Ti3Te5 (P-1)
functional: r2SCAN+rVV10
inverse volume compressibility: 46.3 GPa

BaHf<sub>4</sub>(PO<sub>4</sub>)<sub>6</sub> (#148)
functional: r2SCAN meta-GGA
inverse volume compressibility: 59.7 GPa

YZrSb (I4/mmm)
functional: r2SCAN+rVV10
inverse volume compressibility: 82.4 GPa

Ti5NiSb3 (P63/mcm)
functional: r2SCAN meta-GGA
inverse volume compressibility: 129 GPa

La<sub>2</sub>CuSi<sub>2</sub> (#12)
functional: r2SCAN meta-GGA
inverse volume compressibility: 52.3 GPa

Pb<sub>9</sub>TiO<sub>11</sub> (#75)
functional: r2SCAN+rVV10
inverse volume compressibility: 16.7 GPa

CaLa<sub>4</sub>N<sub>4</sub> (#87)
functional: r2SCAN meta-GGA
inverse volume compressibility: 80.6 GPa

ScZnGa (#187)
functional: r2SCAN meta-GGA
inverse volume compressibility: 88.5 GPa

Ag<sub>2</sub>ZrS<sub>3</sub> (#9)
functional: r2SCAN meta-GGA
inverse volume compressibility: 64.6 GPa

Ni<sub>2</sub>Cu<sub>7</sub> (#162)
functional: r2SCAN meta-GGA
inverse volume compressibility: 176 GPa

Y<sub>5</sub>RuIr<sub>4</sub> (#123)
functional: r2SCAN meta-GGA
inverse volume compressibility: 134 GPa

Bi<sub>4</sub>V<sub>2</sub>O<sub>11</sub> (#8)
functional: r2SCAN meta-GGA
inverse volume compressibility: 48.9 GPa

TaMnRuGe (F-43m)
functional: r2SCAN meta-GGA
inverse volume compressibility: 256 GPa

HfZr2Se6 (P-3m1)
functional: r2SCAN+rVV10
inverse volume compressibility: 28.9 GPa

Bi2Ge2O7 (C2/m)
functional: r2SCAN meta-GGA
inverse volume compressibility: 57.6 GPa

BaSr4InAl5 (P-6m2)
functional: r2SCAN meta-GGA
inverse volume compressibility: 34.1 GPa

BaCo2Al5 (Immm)
functional: r2SCAN meta-GGA
inverse volume compressibility: 55.7 GPa

LaCuS<sub>2</sub> (#14)
functional: r2SCAN meta-GGA
inverse volume compressibility: 70.1 GPa

La<sub>2</sub>YFeSn (#123)
functional: r2SCAN meta-GGA
inverse volume compressibility: 56.7 GPa

InGeTe<sub>3</sub> (#148)
functional: r2SCAN+rVV10
inverse volume compressibility: 22.6 GPa

Ba<sub>3</sub>In<sub>2</sub>As<sub>4</sub> (#15)
functional: r2SCAN+rVV10
inverse volume compressibility: 40.8 GPa

Sc3HfCu2 (P4/mmm)
functional: r2SCAN meta-GGA
inverse volume compressibility: 87.0 GPa

Sc<sub>4</sub>HfAu<sub>5</sub> (#123)
functional: r2SCAN meta-GGA
inverse volume compressibility: 121 GPa

Sr<sub>2</sub>Ni<sub>3</sub>IrSb<sub>4</sub> (#115)
functional: r2SCAN meta-GGA
inverse volume compressibility: 88.5 GPa